According to GGA-PBEsol, scheelite-type BaWO4 (space group I41/a) (+4.5% shear strain between [001] and [110]) (remark: doubtful) has an average electron effective mass of 1.62 m_e.
At the LDA level, tetragonal Ni₂PtCoFe₂ (space group P4mm, No. 99) shows an elastic stiffness constant C13 of 197.9 GPa, an elastic stiffness constant C33 of 318.9 GPa, an elastic stiffness constant C44 of 135.0 GPa, a largest single-site spin moment (m_max) of 2.577 μ_B, a magnetocrystalline anisotropy energy (MAE, easy axis positive) of 0.342 meV atom⁻¹ and a magneto-crystalline anisotropy energy (MAE) per volume (positive values favour an easy axis) of 4.883 MJ/m³.
At the SCAN+rVV10 level, trigonal Zr₄S₆SeTe (space group P3m1, No. 156) shows a formation energy per atom of -1.69 eV/atom.
According to N12, rhombohedral Bi₂ZnK₂Rb₂ (space group R3̄m, No. 166) has an average electron effective mass of 0.16 m_e.
According to HSE06+D3, rhombohedral C₅N₄ (space group R3c, No. 161) has a calculated energy gap of 7.66 eV.
At the GGA-PBEsol level, orthorhombic Au₃Pd₄V (space group Fmmm, No. 69) ((001) plane strained biaxially by -1%) (remark: doubtful) shows a strain energy of 1.872 meV atom⁻¹.
At the GGA-PBEsol level, monoclinic In₃WMo₂O₁₂ (space group C2/m, No. 12) shows a formation energy per atom of -1.84 eV/atom.
According to HISS, orthorhombic VTiMo₂O₈ (space group Cmmm, No. 65) (remark: not the ground state) has a mean atomic volume of 10.4 Å³/atom.
According to HSE06+D3, monoclinic Sb₂AsS₂ (space group C2/m, No. 12) ((001) plane strained biaxially by +1.5%) has a longest S–X distance (X = first-shell neighbor) of 2.703 Å and an εzz (z normal to the (001) plane) of -0.965 %.
According to HSE, BaGa2B2O7 (space group R32) has a calculated energy gap of 5.74 eV.
At the HISS level, C13H10N4O5 (space group C2) shows a calculated energy gap of 3.34 eV.
At the evGW0@r2SCAN level, monoclinic AuCl₃ (space group P2₁/c, No. 14) ((001) plane strained biaxially by +2.25%) shows a calculated energy gap of 3.61 eV.
At the MACE-MPA-0 (machine-learned potential) level, cubic NbPbSrNaO₆ (space group F4̄3m, No. 216) shows a mean atomic volume of 14.4 Å³/atom.
At the GGA-PBEsol level, ε1-Cu₃Ge (space group Pmmn, No. 59) shows a mean atomic volume of 12.3 Å³/atom.
According to r²SCAN, ZnHg4STe4 (space group Imm2) has a formation energy per atom of -0.26 eV/atom.
According to PBEsol+DMFT, monoclinic Nb₂CrHfC₄ (space group C2/m, No. 12) (in the TiCrNb₂C₄ lattice) has a calculated energy gap of 0.00 eV.